Simulation summary

We ran r²SCAN+U on FeSr<sub>4</sub>O<sub>5</sub> (Pmmn) and found that its net moment is 0.0 μB/atom.
When CuLi<sub>5</sub>Se<sub>3</sub> (P3m1) is calculated with HSE06, the net moment is 0.0 μB/atom.
When W3Tc (Fm-3m) is calculated with r2SCAN, the net moment is 0.0 μB/atom.
When Ni<sub>7</sub>Na<sub>13</sub>O<sub>20</sub> (P1) is calculated with r²SCAN+U, the net moment is 0.0 μB/atom.
When Al<sub>4</sub>Co<sub>2</sub>Cs<sub>3</sub>F<sub>21</sub> (C222<sub>1</sub>) is calculated with r²SCAN+rVV10 (remark: the magnetic order is undecided), the net moment is 0.1 μB/atom.
We ran LAK on orthorhombic Ca<sub>2</sub>Si (Pnma) and found that its net moment is 0.0 μB/atom.
We ran PBE on FeMnNaH<sub>7</sub> (Imm2) and found that its net moment is 0.5 μB/atom.
We ran r2SCAN on Ac<sub>2</sub>BaSi<sub>2</sub>O<sub>8</sub> (R-3) and found that its net moment is 0.0 μB/atom.
We ran r2SCAN on ordered Mg<sub>0.75</sub>Zn<sub>0.25</sub>Ag (I4/mmm) and found that its net moment is 0.0 μB/atom.
When NbMgO<sub>3</sub>F (Pc) is calculated with r2SCAN, the net moment is 0.0 μB/atom.
When Cd3SbI3 (Pmm2) is calculated with r²SCAN+rVV10, the net moment is 0.0 μB/atom.
When Zn<sub>3</sub>Cs<sub>2</sub>S<sub>4</sub> (Ccce) is calculated with HSE06, the net moment is 0.0 μB/atom.